Calculated properties

| compound | space group | system | method | remark | result |
|---|---|---|---|---|---|
| rock-salt SrO | Fm-3m | -2.4% (110) biaxial strain | r²SCAN | - | elastic strain energy 12.86 meV atom⁻¹; average in-plane stress (tensile positive) -4.934 GPa |
| ordered HgSe0.8Te0.2 | R3m | -1.2% axial strain in the [0001] direction | SevenNet-0 (machine-learned potential) | - | elastic strain energy 0.479 meV atom⁻¹; uniaxial normal stress (compression negative) -0.399 GPa |
| palmierite-type Ba3Nb2O8 | R-3m | -3% biaxial strain in the (10-10) plane, other dimensions held | GGA-PBEsol | - | elastic strain energy 21.67 meV atom⁻¹; average in-plane stress (tensile positive) -7.384 GPa |
| InGaBP3 | P63mc | -3% biaxial strain in the (0001) plane | PET-OMAD-S (machine-learned potential) | - | elastic strain energy 17.92 meV atom⁻¹; average in-plane stress (tensile positive) -5.307 GPa |
| LaYTa2O8 | P2 | +2.4% (001) biaxial strain | r²SCAN | - | elastic strain energy 10.32 meV atom⁻¹; average in-plane stress (tensile positive) 5.010 GPa |
| Mn3ZnC | Pm-3m | +2.4% biaxial strain in (110), no Poisson relaxation | HSE | doubtful | elastic strain energy 13.10 meV atom⁻¹ |
| Sr3Al2As4 | C2/c | +1.5% (100) biaxial strain | r²SCAN | - | elastic strain energy 3.605 meV atom⁻¹; average in-plane stress (tensile positive) 1.369 GPa |
| ordered MgS0.5Te0.5 | R3m | +4.5% (0001) biaxial strain | r²SCAN | - | elastic strain energy 27.70 meV atom⁻¹; average in-plane stress (tensile positive) 3.393 GPa |
| TaPtAl | F-43m | -1.2% axial strain in the [110] direction | r²SCAN | - | elastic strain energy 1.970 meV atom⁻¹; uniaxial normal stress (compression negative) -2.841 GPa |
| ordered In0.75Ga0.25Se0.5S0.5 | R3m | +2% (0001) biaxial strain | rVV10 | - | elastic strain energy 5.383 meV atom⁻¹; average in-plane stress (tensile positive) 1.515 GPa |
| Si2S3O | C2 | +1% biaxial strain in the (010) plane | PET-OMAD-S (machine-learned potential) | - | elastic strain energy 0.981 meV atom⁻¹; average in-plane stress (tensile positive) 0.783 GPa |
| ordered HgSe0.4Te0.6 | R3m | ε = +1.5% along [1-100], all other strain components zero | HSE | - | elastic strain energy 1.549 meV atom⁻¹; uniaxial normal stress (compression negative) 1.008 GPa |